With DFT-HSE06, we obtain for Ga3NPSb in P3m1 (under 8 GPa) a volume of 18.2 Å³ per atom.